Calculations on a C atom (in a molecule with no bond to the surface; bonded to 2 H, O and C; one of 3 alike) of intact adsorbed (3-aminopropyl)triethoxysilane on (101)-oriented α-cristobalite SiO$_{2}$ with a single-silanol surface concentration of 4.9 × 10¹⁴ cm⁻² (surface coverage 0.61 nm⁻²) with PBEsol ΔSCF on r²SCAN+rVV10 geometries (remark: not checked against measurements) yield a core-level C 1s binding-energy shift (relative to C bonded to 2 H, O and C in gaseous APTES) of 0.34 eV. With rev-vdW-DF2, we obtain for the reaction Si3H8* + Cl* → SiH3SiH2SiH2* + HCl* on Ni/Si-terminated NiSi(111) precovered with 6.9 Cl per nm² (1.16 nm² cell) (remark: this method missed its lab check on clean surfaces' barriers; an adsorbed state may be short-lived; the layer rearranges into a higher form than its reference, and a lower one may exist; the surface itself rearranges) a ΔE‡ from the separately adsorbed reactants of 1.17 eV. With rev-vdW-DF2, we obtain for atomic C adsorbed on Mo(321) precovered with 9.0 C per nm² (1.11 nm² cell) (remark: the surface itself rearranges; the search may have missed a lower arrangement of the layer; may include a further rebuilding of the surface) a ΔΦ$_{ads}$ of 0.02 eV. With transition-state theory with Eckart tunneling on PBE0-D3(BJ)//ωB97X-D3(BJ), we obtain for the gas-phase reaction CoCp(CO)2 + SiCl(OSiH3)3 → CoCl(CO)2 + Si(OSiH3)3(cyclo[CHCHCHCHCH]) (second reactant: a molecular model of a chloride; surface modeled: silica) (remark: not checked against measurements; needs a change of spin, so may be far slower; another path, which needs no crossing of spins, may set the rate) a log10 of the high-pressure-limit rate constant (cm³ molecule⁻¹ s⁻¹) for the triplet pathway at 100 °C of -36.1, a log10 of the high-pressure-limit rate constant (cm³ molecule⁻¹ s⁻¹) for the triplet pathway at 200 °C of -31.9, a log10 of the high-pressure-limit rate constant (cm³ molecule⁻¹ s⁻¹) for the triplet pathway at 300 °C of -29.0 and a log10 of the high-pressure-limit rate constant (cm³ molecule⁻¹ s⁻¹) for the triplet pathway at 400 °C of -27.0.